Calculations on LiMgIrO<sub>4</sub> in Imma with DFT (r2SCAN) yield a distance to the next valence band of its spin of 0.00 eV.
With r²SCAN shifted to the HSE06 gap, we obtain for Na<sub>2</sub>BiNpO<sub>6</sub> in P2<sub>1</sub>/c a calculated onset above band gap of 0.77 eV, an onset of direct absorption at 10 per μm of 2.85 eV, a direct absorption at 589 nm of 0.25 per μm and an efficiency of an ideal solar cell 0.5 μm thick by direct absorption of 9.7 %.
With DFT (r2SCAN), we obtain for TbMn2Si2 in I4/mmm a reflectance (450 nm) of 44 %, a reflectance (550 nm) of 48 %, a reflectance (633 nm) of 50 % and a reflectance (650 nm) of 51 %.
With DFT (r2SCAN), we obtain for BaCa2RhIn in P4/mmm an interband ε2 (3 eV) of 7.3 and an interband ε2 (5 eV) of 4.0.
With DFT (r2SCAN), we obtain for Ag6Au5Sb in Immm an electrons per atom (filled shells, Ag 4d) of 9.9, a band centre from the Fermi level (filled shells, Ag 4d) of -4.75 eV, an electrons per atom (filled shells, Au 5d) of 9.8, a band centre from the Fermi level (filled shells, Au 5d) of -4.38 eV, an electrons per atom (filled shells, Sb 5s) of 1.8 and a band centre from the Fermi level (filled shells, Sb 5s) of -9.53 eV.
Calculations on C<sub>5</sub>H<sub>7</sub>N<sub>3</sub>OS<sub>2</sub> in P-1 with r²SCAN+rVV10 yield an elastic constant (C44) of 12.2 GPa, an elastic constant (C55) of 13.9 GPa, an elastic constant (C66) of 9.5 GPa, an elastic constant (C14) of -0.1 GPa, an elastic constant (C15) of -3.4 GPa and an elastic constant (C16) of 3.5 GPa.
Calculations on Sr<sub>3</sub>MnBr<sub>8</sub> in C222 with r²SCAN+U+rVV10 yield a magnetisation of 0.13 T.
Calculations on NpP<sub>2</sub>O<sub>6</sub>F<sub>2</sub> in C2/m with r²SCAN+rVV10 yield an electron mass within layers of 4.4 m_e, an electron density of states mass of 10 m_e, an effective density of conduction states at 300 K of 8.4e+20 per cm³, a distance to the next conduction band of its spin of 0.04 eV, a hole mass of 2.9 m_e and a hole mass within layers of 1.9 m_e.
With DFT (r2SCAN), we obtain for Ti<sub>11</sub>Au<sub>4</sub>Zn<sub>9</sub> in Cmmm a mean Bader charge (Ti) of 1.14 e, a mean Bader charge (Au) of -1.39 e and a mean Bader charge (Zn) of -0.78 e.
Calculations on Mn5Ru6Ge in Cmmm with DFT (r2SCAN) yield an electrons per atom (filled shells, Mn 3d) of 5.5, a band centre from the Fermi level (filled shells, Mn 3d) of -2.82 eV, an electrons per atom (filled shells, Ru 4d) of 7.4, a band centre from the Fermi level (filled shells, Ru 4d) of -2.73 eV, an electrons per atom (filled shells, Ge 4s) of 1.4 and a band centre from the Fermi level (filled shells, Ge 4s) of -9.69 eV.
Calculations on NaTlNiCl<sub>6</sub> in P-31c with r²SCAN+U+rVV10 yield a field gradient Vzz (Ni) of 0.108 ×10²¹ V/m², a field gradient's asymmetry (Ni) of 0.00, a quadrupole coupling size (Ni) of 0.424 MHz, a highest NQR line (Ni) of 0.212 MHz, a field gradient Vzz (Cl) of -12.6 ×10²¹ V/m² and a field gradient's asymmetry (Cl) of 0.65.
With DFT (r2SCAN), we obtain for PdCu<sub>3</sub>Zn<sub>4</sub> in I4/mmm a unscreened plasma energy of free electrons of 7.78 eV, a least unscreened plasma energy over polarisations of 6.56 eV, a lowest plasmon of 12.53 eV, a plasmonic quality −ε1/ε2 at 633 nm of 4.8, a sunlight absorbed by an opaque piece of 18 % and a daylight through a 10 nm film of 56 %.
With r²SCAN+SOC, we obtain for LuSI in Pmmn a valence spin splitting of 0.00 meV, a valence spin splitting coefficient α of 0.00 eV Å, a conduction spin splitting of 0.00 meV and a conduction spin splitting coefficient α of 0.00 eV Å.
Calculations on CsRb<sub>6</sub>Au<sub>2</sub>O in P1 with DFT (r2SCAN) yield a mean Bader basin volume (Cs) of 93.6 Å³, a mean Bader basin volume (Rb) of 41.3 Å³, a mean Bader basin volume (Au) of 62.8 Å³ and a mean Bader basin volume (O) of 21.6 Å³.
Calculations on LaPdBeN in P4/nmm with DFT (r2SCAN) yield a mean interband ε2 from 800 to 2500 nm of 5.8.
Calculations on C<sub>11</sub>H<sub>9</sub>BrN<sub>2</sub>O<sub>2</sub> in P-1 with r²SCAN+rVV10 yield a nearest neighbours (C–Br) of 1.91 Å.
With DFT (r2SCAN), we obtain for CaIrPt in Imma (remark: metallic, and in good metals electrons carry most of the heat) a bulk over shear modulus of 2.14, a longitudinal sound speed of 4.55 km/s, a transverse sound speed of 2.44 km/s, a mean sound speed of 2.73 km/s, a Debye temperature of 309 K and a minimum lattice thermal conductivity of 0.76 W/(m K).
With DFT (r2SCAN), we obtain for Hf<sub>2</sub>Ir<sub>3</sub>Sn<sub>2</sub> in R3m a nearest neighbours (Hf–Ir) of 2.72 Å and a nearest neighbours (Ir–Sn) of 2.72 Å.
With r²SCAN+rVV10, we obtain for Ba8CuN2 in C2/m a states at the Fermi level of 0.61 per eV per atom.
Calculations on CaZnAl<sub>3</sub> in I4mm with DFT (r2SCAN) yield a unscreened plasma energy of free electrons of 4.77 eV, a least unscreened plasma energy over polarisations of 2.51 eV, a lowest plasmon of 13.35 eV, a sunlight absorbed by an opaque piece of 40 %, a daylight through a 10 nm film of 14 % and a width of hyperbolic range of 0.14 eV.
Calculations on YVGe<sub>3</sub> in P6<sub>3</sub>/mmc with DFT (r2SCAN) yield a colour CIELAB (L*) of 80, a colour CIELAB (a*) of 0.00, a colour CIELAB (b*) of 0.00 and a colour CIELAB (C*) of 0.00.
Calculations on ScRuAl<sub>2</sub> in P2<sub>1</sub>/m with DFT (r2SCAN) yield an absorption of a small sphere in water (400 to 700 nm) of 14 μm²/μm³ and an absorption of a small sphere in water (700 to 1350 nm) of 4.7 μm²/μm³.
With DFT (r2SCAN), we obtain for Hf<sub>2</sub>TiN<sub>3</sub> in Immm a quadrupole coupling size (Ti) of 7.67 MHz and a highest NQR line (Ti) of 1.64 MHz.
With r²SCAN+rVV10, we obtain for InGa<sub>3</sub>As<sub>4</sub> in P-43m an electron density of states mass of 0.045 m_e, an effective density of conduction states at 300 K of 2.4e+17 per cm³, a distance to the next conduction band of 1.02 eV, a hole mass of 0.41 m_e, a hole density of states mass of 1.4 m_e and an effective density of valence states at 300 K of 4.1e+19 per cm³.
Calculations on Rb<sub>2</sub>KSbBr<sub>6</sub> in P2<sub>1</sub>/c with r²SCAN+rVV10 yield a nearest neighbours (Sb–Br) of 2.80 Å, a nearest neighbours (K–Br) of 3.15 Å and a nearest neighbours (Rb–Br) of 3.40 Å.
Calculations on Nb<sub>2</sub>Ir<sub>2</sub>In in P4/mbm with DFT (r2SCAN) yield a resistivity times mean free path along worst axis of 17.6 ×10⁻¹⁶ Ω m².
Calculations on monoclinic double perovskite strontium yttrium niobate with DFT (r2SCAN) yield a bulk over shear modulus of 1.90, a longitudinal sound speed of 6.85 km/s, a transverse sound speed of 3.81 km/s, a mean sound speed of 4.24 km/s, a Debye temperature of 523 K and a minimum lattice thermal conductivity of 1.4 W/(m K).
With DFT (r2SCAN), we obtain for ZrSi2-type LuGe<sub>2</sub> a resistivity times mean free path along worst axis of 23.6 ×10⁻¹⁶ Ω m².
With DFT (r2SCAN), we obtain for Ca3ZnGa in Cmcm a states at the Fermi level of 0.58 per eV per atom.
Calculations on CaLaRhCu in Amm2 with DFT (r2SCAN) yield an interband ε2 (3 eV) of 13 and an interband ε2 (5 eV) of 4.9.
Calculations on Ta<sub>3</sub>Cr in P4/mmm with DFT (r2SCAN) yield a plasma frequency of 6.42 eV, a rms Fermi velocity of 5.03 ×10⁵ m/s, a resistivity times mean free path of 6.32 ×10⁻¹⁶ Ω m², a lowest plasma frequency of 4.72 eV, a highest plasma frequency of 7.12 eV and a resistivity times mean free path along best axis of 5.09 ×10⁻¹⁶ Ω m².
With DFT (r2SCAN), we obtain for PtCu<sub>2</sub>Au in Pmmm an interband ε2 (3 eV) of 10 and an interband ε2 (5 eV) of 5.9.